Simulation summary

r2SCAN run on AlGaPt (F-43m, no. 216) finished: share of sunlight that a flat surface absorbs = 19 %, plasmonic quality −ε1/ε2 at 633 nm = 3.46, reflectance at 633 nm = 88 %, transmittance of daylight through a film 10 nm thick = 54 %, contrast of the reflectance between polarisations at 633 nm = 0 points, ratio of the second-greatest to the greatest of the three principal plasma energies = 1
r2SCAN run on Pd₃Ge (Pbam, no. 55), wavelength: 800, thickness: 10 finished: share of sunlight that a flat surface absorbs = 38 %, transmittance of daylight through a film 10 nm thick = 26 %, width of the hyperbolic range of photon energy = 0.00 eV, contrast of the reflectance between polarisations at 800 nm = 1 points
r2SCAN run on Au₂Rb (Fd-3m, no. 227) finished: share of sunlight that a flat surface absorbs = 40 %, plasmonic quality −ε1/ε2 at 633 nm = 0.69, reflectance at 633 nm = 55 %, transmittance of daylight through a film 10 nm thick = 56 %, contrast of the reflectance between polarisations at 633 nm = 0 points, ratio of the second-greatest to the greatest of the three principal plasma energies = 1
r2SCAN run on HgPtPd₄Se (P4/mmm, no. 123) finished: share of sunlight that a flat surface absorbs = 36 %, plasmonic quality −ε1/ε2 at 633 nm = 0.42, reflectance at 633 nm = 62 %, transmittance of daylight through a film 10 nm thick = 25 %, contrast of the reflectance between polarisations at 633 nm = 1 points, mean ε2 of the transitions between bands from 800 to 2500 nm = 56.7
r2SCAN run on PdSb (Pm-3m, no. 221) finished: share of sunlight that a flat surface absorbs = 32 %, plasmonic quality −ε1/ε2 at 800 nm = 1.02, reflectance at 800 nm = 73 %, transmittance of daylight through a film 10 nm thick = 33 %, contrast of the reflectance between polarisations at 800 nm = 0 points
r2SCAN run on Pd₂MgSi (Fm-3m, no. 225) finished: share of sunlight that a flat surface absorbs = 30 %, plasmonic quality −ε1/ε2 at 800 nm = 6.87, reflectance at 800 nm = 93 %, transmittance of daylight through a film 10 nm thick = 73 %, contrast of the reflectance between polarisations at 800 nm = 0 points
r²SCAN+rVV10 run on LuIrSn (P-62m) finished: share of sunlight that a flat surface absorbs = 51 %, plasmonic quality −ε1/ε2 at 633 nm = 0.00, reflectance at 633 nm = 35 %, contrast of the reflectance between polarisations at 633 nm = 4 points
r2SCAN run on Heusler InAu₂Y (Fm-3m, no. 225) finished: share of sunlight that a flat surface absorbs = 28 %, plasmonic quality −ε1/ε2 at 633 nm = 1.61, reflectance at 633 nm = 80 %, transmittance of daylight through a film 10 nm thick = 38 %
r2SCAN run on Ni12Zn2P7 (R-3) finished: share of sunlight that a flat surface absorbs = 36 %, plasmonic quality −ε1/ε2 at 633 nm = 0.41, reflectance at 633 nm = 49 %, transmittance of daylight through a film 10 nm thick = 43 %, contrast of the reflectance between polarisations at 633 nm = 1 points, ratio of the second-greatest to the greatest of the three principal plasma energies = 0.92
r²SCAN+rVV10 run on CuCa₂ (Pnma, no. 62) finished: share of sunlight that a flat surface absorbs = 26 %, plasmonic quality −ε1/ε2 at 300 nm = 0.39, ratio of the second-greatest to the greatest of the three principal plasma energies = 0.98
r²SCAN+rVV10 run on Cu₂BaSb₂ (P4/nmm, no. 129) finished: share of sunlight that a flat surface absorbs = 49 %, plasmonic quality −ε1/ε2 at 1550 nm = 1.32, reflectance at 1550 nm = 80 %, transmittance of daylight through a film 10 nm thick = 34 %, contrast of the reflectance between polarisations at 1550 nm = 15 points, ratio of the second-greatest to the greatest of the three principal plasma energies = 1
r2SCAN run on GaMg₂ (I4₁/amd, no. 141) finished: share of sunlight that a flat surface absorbs = 17 %, plasmonic quality −ε1/ε2 at 300 nm = 3.18, reflectance at 300 nm = 84 %, transmittance of daylight through a film 10 nm thick = 13 %
r2SCAN run on GeSbTe2 (R-3m) finished: share of sunlight that a flat surface absorbs = 16 %, plasmonic quality −ε1/ε2 at 300 nm = 3.26, reflectance at 300 nm = 82 %, transmittance of daylight through a film 10 nm thick = 16 %, contrast of the reflectance between polarisations at 300 nm = 4 points
r²SCAN+rVV10 run on L10 ZnPt finished: share of sunlight that a flat surface absorbs = 34 %
r2SCAN run on Zn₃NiMg₂ (P6₃/mmc, no. 194) finished: share of sunlight that a flat surface absorbs = 28 %, plasmonic quality −ε1/ε2 at 250 nm = 1.28, reflectance at 250 nm = 65 %, transmittance of daylight through a film 10 nm thick = 18 %
r2SCAN run on Rh₂Ba₂I (P6₃/mmc, no. 194) finished: share of sunlight that a flat surface absorbs = 61 %, plasmonic quality −ε1/ε2 at 633 nm = 0.00, reflectance at 633 nm = 42 %, transmittance of daylight through a film 10 nm thick = 45 %, contrast of the reflectance between polarisations at 633 nm = 23 points, mean ε2 of the transitions between bands from 800 to 2500 nm = 8.5
r2SCAN run on YPt2B (P6222) finished: share of sunlight that a flat surface absorbs = 47 %, plasmonic quality −ε1/ε2 at 633 nm = 0.00, reflectance at 633 nm = 51 %, transmittance of daylight through a film 10 nm thick = 26 %, contrast of the reflectance between polarisations at 633 nm = 1 points
r2SCAN run on KNi2In9 (P6/mmm) finished: share of sunlight that a flat surface absorbs = 32 %, plasmonic quality −ε1/ε2 at 633 nm = 0.53, reflectance at 633 nm = 69 %, transmittance of daylight through a film 10 nm thick = 17 %, contrast of the reflectance between polarisations at 633 nm = 15 points, mean ε2 of the transitions between bands from 800 to 2500 nm = 50.9
r2SCAN run on PbGa₆Si₄ (R-3c, no. 167) finished: share of sunlight that a flat surface absorbs = 18 %, plasmonic quality −ε1/ε2 at 350 nm = 2.06, reflectance at 350 nm = 83 %, transmittance of daylight through a film 10 nm thick = 8 %, contrast of the reflectance between polarisations at 350 nm = 2 points, ratio of the second-greatest to the greatest of the three principal plasma energies = 0.85
r2SCAN run on Ga₂Pt₂Ba (I4/mmm, no. 139) finished: share of sunlight that a flat surface absorbs = 36 %, plasmonic quality −ε1/ε2 at 633 nm = 0.76, reflectance at 633 nm = 65 %, transmittance of daylight through a film 10 nm thick = 34 %, contrast of the reflectance between polarisations at 633 nm = 11 points, mean ε2 of the transitions between bands from 800 to 2500 nm = 24.1
r2SCAN run on Ag₄Zr₅ (I4/mmm, no. 139) finished: share of sunlight that a flat surface absorbs = 42 %, plasmonic quality −ε1/ε2 at 633 nm = 0.00, reflectance at 633 nm = 55 %, transmittance of daylight through a film 10 nm thick = 20 %, contrast of the reflectance between polarisations at 633 nm = 1 points, mean ε2 of the transitions between bands from 800 to 2500 nm = 28.0
r2SCAN run on In₄PtSr (Cmcm, no. 63) finished: share of sunlight that a flat surface absorbs = 31 %, plasmonic quality −ε1/ε2 at 300 nm = 0.62, reflectance at 300 nm = 54 %, transmittance of daylight through a film 10 nm thick = 23 %
r2SCAN run on SrNiGe2 (Cmcm) finished: share of sunlight that a flat surface absorbs = 46 %, plasmonic quality −ε1/ε2 at 633 nm = 0.15, reflectance at 633 nm = 47 %, transmittance of daylight through a film 10 nm thick = 42 %, contrast of the reflectance between polarisations at 633 nm = 7 points, mean ε2 of the transitions between bands from 800 to 2500 nm = 23.8
r2SCAN run on VTiC (R3m, no. 160) finished: share of sunlight that a flat surface absorbs = 44 %, plasmonic quality −ε1/ε2 at 450 nm = 0.07, reflectance at 450 nm = 47 %, contrast of the reflectance between polarisations at 450 nm = 6 points
r²SCAN+rVV10 run on GaAcO (R-3m, no. 166) finished: share of sunlight that a flat surface absorbs = 66 %, plasmonic quality −ε1/ε2 at 1064 nm = 0.00, reflectance at 1064 nm = 39 %, transmittance of daylight through a film 10 nm thick = 45 %, contrast of the reflectance between polarisations at 1064 nm = 13 points, ratio of the second-greatest to the greatest of the three principal plasma energies = 1
r2SCAN run on YPtP (P-6m2) finished: share of sunlight that a flat surface absorbs = 54 %, plasmonic quality −ε1/ε2 at 633 nm = 0.00, reflectance at 633 nm = 46 %, transmittance of daylight through a film 10 nm thick = 39 %, contrast of the reflectance between polarisations at 633 nm = 15 points
r²SCAN+rVV10 run on Hg₂Hf₃B₄ (P-6m2, no. 187) finished: share of sunlight that a flat surface absorbs = 39 %, plasmonic quality −ε1/ε2 at 1064 nm = 0.00, reflectance at 1064 nm = 72 %, transmittance of daylight through a film 10 nm thick = 25 %, contrast of the reflectance between polarisations at 1064 nm = 6 points
r2SCAN run on Tl₄Sr (I4/m, no. 87) finished: share of sunlight that a flat surface absorbs = 27 %, plasmonic quality −ε1/ε2 at 532 nm = 0.73, reflectance at 532 nm = 70 %, transmittance of daylight through a film 10 nm thick = 18 %, contrast of the reflectance between polarisations at 532 nm = 4 points, ratio of the second-greatest to the greatest of the three principal plasma energies = 0.97
r2SCAN run on ThMg2 (P63/mmc) finished: share of sunlight that a flat surface absorbs = 27 %, plasmonic quality −ε1/ε2 at 250 nm = 0.61, reflectance at 250 nm = 48 %, contrast of the reflectance between polarisations at 250 nm = 6 points
r2SCAN run on CoCuS₄ (P2₁/c, no. 14) finished: share of sunlight that a flat surface absorbs = 62 %, plasmonic quality −ε1/ε2 at 633 nm = 0.00, reflectance at 633 nm = 32 %, transmittance of daylight through a film 10 nm thick = 46 %, contrast of the reflectance between polarisations at 633 nm = 9 points, ratio of the second-greatest to the greatest of the three principal plasma energies = 0.96
r2SCAN run on ordered Mg₀.₁₂₅Hg₀.₆₂₅Zn₀.₂₅ (Amm2, no. 38) finished: share of sunlight that a flat surface absorbs = 16 %, plasmonic quality −ε1/ε2 at 532 nm = 2.02, reflectance at 532 nm = 83 %, transmittance of daylight through a film 10 nm thick = 20 %, contrast of the reflectance between polarisations at 532 nm = 15 points
r2SCAN run on Cu₂GeTe₃ (Imm2, no. 44) finished: share of sunlight that a flat surface absorbs = 64 %, plasmonic quality −ε1/ε2 at 633 nm = 0.00, reflectance at 633 nm = 31 %, transmittance of daylight through a film 10 nm thick = 44 %